revPBE gives the Cu_Zn defect in ordered Mg0.5Zn0.5O in R-3m (substitution level 1/7) a net spin moment of the cell of 1 μB and a largest spin moment on one atom of 0.591 μB. GGA-PBE gives GaAl2NAs2 in Imm2 a lattice constant a of 3.792 Å, a lattice constant b of 11.35 Å, a lattice constant c of 5.219 Å, a density of 4.250 g/cm³, a mean distance to the nearest neighbour of 2.121 Å and a shortest distance between two atoms of 1.889 Å.